{"formula": "BST50", "sg": "Pm", "case": "+1.5% uniaxial strain along [010]", "xc": "PET-OMAD-S (machine-learned potential)", "atomic volume [Å³/atom]": 12}